Simulation summary

LiSnP (R-3m) by r²SCAN+rVV10 → average volume per atom 20 A^3/atom